HgSnS (space group P-1), neutral S interstitial, 36-atom cell, from the pure elements; DFT (PBEsol) (remark: doubtful); energy of formation: -0.11 eV
Ag1 Co2 Cu1 (space group I4/mmm), (100) face, d$_{slab}$ = 8.9 Å; r2SCAN meta-GGA; mean distance to the closest neighbouring atom: 2.503 Å; geometric slab thickness excluding atomic radii: 7.528 Å; min. internuclear distance: 2.432 Å
Ni1 Rh1 Si4 (space group R-3m), (11-20) face, d$_{slab}$ = 7.8 Å; r2SCAN+rVV10; work function φ: 5.05 eV
Pd1 Rh5 Y6 (space group Cmmm); DFT (PBEsol); formation enthalpy: -0.81 eV atom⁻¹
As1 Fr1 K2 (space group Fm-3m); r2SCAN meta-GGA; effective mass of electrons: 0.13 m₀
Au1 Cu1 Hf1 In1 (space group F-43m), (110) face, d$_{slab}$ = 4.6 Å; DFT (PBEsol); DOS within ~0.2 eV of E$_F$: 0.686 states/eV per atom
Al8 Co3 Cu3 (space group P-1), v$_{\mathrm{Cu}}^{0}$ defect (10-fold site), 28-site supercell, all Δμ = 0 relative to the elemental phases; SOGGA11 (remark: doubtful: it includes the strain energy of another functional's geometry); energy of formation: 0.39 eV
C5 Ti6 (space group C2/m), (110) face, d$_{slab}$ = 4.4 Å; r2SCAN meta-GGA; mean distance to the closest neighbouring atom: 1.997 Å; geometric slab thickness excluding atomic radii: 3.386 Å; min. internuclear distance: 1.956 Å
ordered TaMoSe$_{3.5}$Te$_{0.5}$ (space group Pm), v$_{\mathrm{Ta}}^{0}$ defect (next to 4 Se and 2 Te), 24 atoms/cell; HSE06+D3(BJ); DOS within ~0.4 eV of E$_F$: 0.333 states/eV per atom
Cd3SSeTe (space group P63mc), (10-10) surface, 3.8 Å film; HSE06 hybrid DFT; ionization energy: 5.70 eV
Hf1 Rh1 Sc1 Zn1 (space group P4mm), Al$_{\mathrm{Zn}}$ defect, 1 out of 8; HSE06 hybrid DFT (remark: doubtful: the cells may differ in a second way, such as a distortion that only some of them made, so their differences needn't come from the stated change); ΔE$_{sub}$: -0.42 eV
Fe2 Hf3 In1 (space group P4/mmm); r2SCAN+rVV10; DOS within ~0.2 eV of E$_F$: 0.549 states/eV per atom
Ca3Cu3Zn8 (space group C2/m); r2SCAN meta-GGA; a-axis lattice constant: 13.24 Å; length of lattice vector b: 9.120 Å; cell length c: 4.271 Å
UTcC2 (space group Pnma), (001) surface, 5.5 Å film; r2SCAN+D3(BJ); DOS within ~0.2 eV of E$_F$: 1.128 states/eV per atom
Ti1 V5 W6 (space group Immm), (001) face, d$_{slab}$ = 6.5 Å; DFT (PBEsol); surface energy γ: 3.24 J m⁻²
Bi1 O4 Y1 (space group C2/c), (010) face, d$_{slab}$ = 16.6 Å; HSE06 hybrid DFT; mean distance to the closest neighbouring atom: 2.049 Å; geometric slab thickness excluding atomic radii: 15.96 Å; min. internuclear distance: 1.981 Å
Al4 Co1 Ni4 Ti1 (space group P1); BEEF-vdW; DOS within ~0.4 eV of E$_F$: 0.565 states/eV per atom
TiCoNiZn (space group F-43m), (110) surface, 10.2 Å film; r2SCAN+rVV10; surface energy γ: 2.37 J m⁻²
Pd1 Rh2 Zn3 (space group P4/mmm), (101) face, d$_{slab}$ = 11.3 Å; HSE06 hybrid DFT (remark: doubtful); work function φ: 4.17 eV
CdS (cadmium(II) sulfide) (space group R3m), (11-20) face, d$_{slab}$ = 10.3 Å; DFT (PBEsol); E$_{vac}$ − E$_{CBM}$: 4.36 eV [lab value: CdS (P63mc): electron affinity = 4.6 eV]
CsO3Cl (space group R3m), (11-20) surface, 12.7 Å film; r2SCAN+rVV10; ionization energy: 6.64 eV
Mo1 Pd1 Se4 (space group P2$_1$/c); AM05; calculated band gap E$_g$: 0.00 eV
Al3 Cu2 Pt1 Zr3 (space group P-62m), (10-10) face, d$_{slab}$ = 5.7 Å; r2SCAN meta-GGA; work function φ: 3.27 eV
Ag1 Bi3 Br2 O4 (space group Amm2); HSE06 hybrid DFT; calculated band gap E$_g$: 3.00 eV